beta-Ga2O3 (C2/m), Li on Ga's site next to interstitial Li, charge 0, spin 1/2, on the Ga site with 4 O at a mean 1.84 Å, about C1 symmetry, nucleus: Ga with 6 O at 1.93 to 2.06 Å, 2.0 Å from the atom with the most spin by PBEsol on HSE06 geometries (remark: a lower, rearranged state exists) → ⁶⁹Ga nuclear quadrupole coupling eQV_zz/h 12.0 MHz, ∫(ρ↑ − ρ↓) dV over the atom's Voronoi cell -0.005 electrons
wurtzite GaN (P63mc), Al on Ga's site next to Mg on Ga's site, charge 0, spin 1/2, about C1 symmetry, nucleus: Ga with 4 N at 1.91 to 1.96 Å, 1.91 Å from the atom with the most spin, the lower in isotropic coupling's size of 2 such by PBEsol on HSE06 geometries (remark: may not be the lowest state of this charge; not fully relaxed; the cell is far too small for this state; not a gapped ground state in this method) → ⁶⁹Ga nuclear quadrupole coupling eQV_zz/h -11.7 MHz, ∫(ρ↑ − ρ↓) dV over the atom's Voronoi cell 0.000 electrons
monoclinic ZrO<sub>2</sub> (P2<sub>1</sub>/c), Ga<sub>Zr</sub>–Hf<sub>Zr</sub> pair, charge 0, spin 1/2, about C1 symmetry, nucleus: Ga with 6 O at 1.91 to 2.17 Å, part of the defect, 2.17 Å from the atom with the most spin by HSE06 (remark: a lower, rearranged state exists) → ⁶⁹Ga nuclear quadrupole coupling eQV_zz/h 24.4 MHz, electric field gradient asymmetry parameter 0.39, ∫(ρ↑ − ρ↓) dV over the atom's Voronoi cell -0.007 electrons, l = 0 projected spin population in the atom's PAW sphere -0.002 electrons, net p-electron spin within the atom's projector augmented-wave sphere -0.005 electrons, atomic d spin population ρ<sub>d</sub> (PAW sphere) -0.001 electrons
wurtzite AlN, Ga<sub>Al</sub>–Li<sub>Al</sub> pair, charge +1, spin 3/2, about Cs symmetry, nucleus: Ga with 4 N at 1.92 to 1.96 Å, part of the defect, 3.8 Å from the atom with the most spin by PBEsol on HSE06 geometries → ⁶⁹Ga nuclear quadrupole coupling eQV_zz/h 14.1 MHz, ∫(ρ↑ − ρ↓) dV over the atom's Voronoi cell 0.003 electrons